{"compound": "α-quartz GeO₂", "system": "interstitial H atom neighboring an interstitial H atom, charge +1, spin 1/2, about C1 symmetry, nucleus: Ge with 4 O at 1.74 to 2.19 Å, with the most spin", "method": "HSE", "remark": "this charge is never the stable one", "germanium-73 quadrupole coupling constant (QCC) [MHz]": -63.5, "quadrupolar asymmetry parameter η_Q": 0.61, "spin density integrated over the atom's Voronoi cell [electrons]": 0.471, "N_s↑ − N_s↓ in the atom's PAW sphere [electrons]": 0.248, "spin-up minus spin-down p occupation in the atom's PAW sphere [electrons]": 0.120, "N_d↑ − N_d↓ in the atom's PAW sphere [electrons]": 0.010}
{"compound": "alpha-Al₂O₃", "system": "Al vacancy neighboring a Ge-on-Al substitution, charge -1, spin 1/2, about C1 symmetry, nucleus: Ge with 6 O at 1.84 to 1.95 Å, part of the defect, 7.94 Å from the atom with the most spin", "method": "DD-PBE0 on HSE06 geometries", "germanium-73 quadrupole coupling constant (QCC) [MHz]": -8.53, "spin density integrated over the atom's Voronoi cell [electrons]": 0.000}
{"compound": "β-Si3N4", "space_group": "P63/m", "system": "Ge on Si's site next to Ge on Si's site, charge -1, spin 1/2, about C1 symmetry, nucleus: Ge with 4 N at 1.81 to 1.83 Å, part of the defect, 3.2 Å from the atom with the most spin", "method": "PBEsol on HSE06 geometries", "remark": "this charge is never the stable one", "germanium-73 quadrupole coupling constant (QCC) [MHz]": 17.9, "spin density integrated over the atom's Voronoi cell [electrons]": 0.004}
{"compound": "monoclinic ZrO2", "space_group": "P21/c", "system": "Ge on Zr's site next to Ge on Zr's site, charge -1, spin 1/2, about C1 symmetry, nucleus: Ge with 3 O at 1.83 to 1.87 Å, part of the defect and with the most spin", "method": "HSE", "remark": "this charge is never the stable one", "germanium-73 quadrupole coupling constant (QCC) [MHz]": 33.1, "quadrupolar asymmetry parameter η_Q": 0.61, "spin density integrated over the atom's Voronoi cell [electrons]": 0.486, "N_s↑ − N_s↓ in the atom's PAW sphere [electrons]": 0.286, "spin-up minus spin-down p occupation in the atom's PAW sphere [electrons]": 0.141, "N_d↑ − N_d↓ in the atom's PAW sphere [electrons]": -0.001}